Calculated properties

## BaThFe6Ir2Sb24 (R-3)
r2SCAN results
density: 8.56 g/cm³
energy above competing phases: 48 meV/atom
cohesive energy: 3.48 eV/atom

## tetragonal Na₂ZnSnSe₄ (I4̄2m, tetragonal)
r2SCAN results
volume: 24.3 Å³/atom

## rhombohedral HfSnO₃ (112̄3) surface (R3m, rhombohedral)
r2SCAN results
surface energy: 1.04 J/m2

## orthorhombic Sc₂HfO₅ (Cmcm, orthorhombic), temperature: 300
r2SCAN results
lattice thermal conductivity along c at 300 K by the Boltzmann equation in r2SCAN: 13.65 W/(m K)

## B8 beryllium selenide
HSE06 results
computed least direct gap: 3.26 eV
density: 5.00 g/cm³
energy above competing phases: 545 meV/atom
measured: BeSe (sphalerite, F-43m): density = 4.315 g/cm³; BeSe (zincblende, F-43m): smallest direct gap = 5.5 eV (direct gap at zone centre)

## rhombohedral IrPtSb₃ (21̄1̄3) surface (R3̄, rhombohedral)
r2SCAN results
surface energy: 0.85 J/m2

## SrLa2Se2S2 (Pnma)
HSE06 results
computed band gap: 2.33 eV

## rhombohedral Zr₆N₇ (R3̄, rhombohedral)
r2SCAN results
volume: 12.8 Å³/atom